First-principles data

compound; space group; system; method; remark; top zone-centre optical mode [cm-1]
Co2Zn2Ge; P-3m1; [11-20] axis strained uniaxially by -2.4%; MACE-MPA-0 (machine-learned potential); without LO-TO splitting; 276
MgZrNi2; Fm-3m; applied [001]–[110] shear of +1.5%; GGA-PBEsol; without LO-TO splitting; 305
copper aluminum telluride; R3m; uniaxial ε_[1-100] = +4.5%, ε_⊥ = 0; HSE; without LO-TO splitting; 371
CdSiN2; I-42d; +2.4% biaxial strain in the (001) plane, other dimensions held; PET-MAD-S 1.6+D3(BJ) (machine-learned potential); without LO-TO splitting; 885
ordered SrS0.25Se0.75; P4/mmm; -; r2SCAN+D3(BJ); without LO-TO splitting; 229
ScSnTe; P4/nmm; pressurized to 1 GPa; HSE; without LO-TO splitting; 205
2-manganese tetraphosphide; P-1; +2% biaxial strain parallel to (010); GGA-PBEsol; without LO-TO splitting; 510
ZrAgIn; F-43m; -; GAM; without LO-TO splitting; 168
LaCu2InO4; P-3m1; -1.5% biaxial strain parallel to (0001); HSE; without LO-TO splitting; 712
L10 NiFe; -; applied [001]–[100] shear of +3.6%; GGA-PBEsol; without LO-TO splitting; 304
NaSnP; R3m; -; MACE-MPA-0 (machine-learned potential); without LO-TO splitting; 277
TiFeCoSi; F-43m; -; r²SCAN; without LO-TO splitting; 338
YRe2Ga2C; P4/mmm; -; HISS; without LO-TO splitting; 586
CoPd5; P-62m; -; r²SCAN; "doubtful: the result may have an error that comes from the set-up or the analysis; without LO-TO splitting"; 196
CsBaAs; P4/nmm; -; GGA-PBEsol; without LO-TO splitting; 124
W2GaSi3; P4mm; -; PET-OMat-S (machine-learned potential); without LO-TO splitting; 391
MgY2HfO6; R-3; -; GGA-PBEsol; without LO-TO splitting; 691
CuIn4Sb; C2/m; -; GGA-PBEsol; without LO-TO splitting; 177
ilmenite-type zinc metastannate; -; uniaxial ε_[0001] = +3.6%, ε_⊥ = 0; HSE; without LO-TO splitting; 625
NaAlAsH; P63mc; -; GGA-PBEsol; without LO-TO splitting; 1604
Ta5W; P-3m1; at 16 GPa; SevenNet-l3i5 (machine-learned potential); without LO-TO splitting; 196
Zr2PdIn; P4/mmm; -; SevenNet-l3i5 (machine-learned potential); without LO-TO splitting; 147
Nb2IrPt5; I4/mmm; [100] axis strained uniaxially by -1%; r²SCAN; without LO-TO splitting; 175
tungsten diarsenide; P63/mmc; -; MACE-MPA-0 (machine-learned potential); "doubtful: it relaxed to a cell whose proportions differ from the given one's by over 8%; without LO-TO splitting"; 280